Ba3Br5Cl (C2/c) | r²SCAN+rVV10 shifted to the HSE06 gap | onset of direct absorption at 1 per μm: 6.16 eV | calculated onset above band gap: 0.32 eV | onset of direct absorption at 10 per μm: 6.51 eV | direct absorption at 589 nm: 0.00 per μm | efficiency of an ideal solar cell 0.5 μm thick by direct absorption: 0.0 %
LaZrZn2 (P4/mmm) | DFT (r2SCAN) | permittivity at 633 nm (ε1): -0.20 | permittivity at 633 nm (ε2): 19
Rh3Zn3Ga (Cmmm) | DFT (r2SCAN) | reflectance (450 nm): 49 % | reflectance (550 nm): 53 % | reflectance (633 nm): 55 % | reflectance (650 nm): 54 %
C7H6AgF3N4O3S (P2_1) | r²SCAN+rVV10 | volume: 11 Å³ per atom
Sc4SnTe3 (I4/mmm) | hybrid DFT (HSE06) | calculated band gap: 0.0 eV
YbFe4Ge2 (P42/mnm) | DFT (r2SCAN) | formation energy: -0.2 eV per atom
K2BiMoO4(PO4) (Ibca) | DFT (r2SCAN) | formation energy: -2.2 eV per atom
Ba3Hf2ZrO9 (P-3m1) | DFT (r2SCAN) | distance to the next valence band: 0.00 eV
ZrNb4Ru5 (P4/mmm) | DFT (r2SCAN) | mean Bader charge (Zr): 1.53 e | mean Bader charge (Nb): 1.14 e | mean Bader charge (Ru): -1.21 e
CaIrAs (P2_13) | DFT (r2SCAN) | interband ε2 (0.5 eV): 20 | interband ε2 (0.75 eV): 23 | interband ε2 (1 eV): 29 | interband ε2 (1.25 eV): 25 | interband ε2 (1.5 eV): 16 | interband ε2 (2 eV): 18
NiSO4 (Pnma) | hybrid DFT (HSE06) | sizes of the largest moments within atomic spheres (Ni): 1.74 μB [measured: NiSO4 (orthorhombic, Cmcm): ordered moment 2.1 μB (for Ni, 4.2 K)]
Mg6Pt2Ga (Immm) | DFT (r2SCAN) | interband ε2 (3 eV): 6.8 | interband ε2 (5 eV): 3.3
Mg2HfSnN4 (P2/m) | DFT (r2SCAN) | calculated band gap: 2.1 eV
TlBS3 (Cc) | DFT (r2SCAN) | nearest neighbours (B–S): 1.90 Å | nearest neighbours (Tl–S): 3.23 Å
In2Ga3As3S3 (Pmm2) | r²SCAN+rVV10 | calculated least direct gap: 1.26 eV
V3MoO6 (R3) | hybrid DFT (HSE06) | calculated band gap: 1.9 eV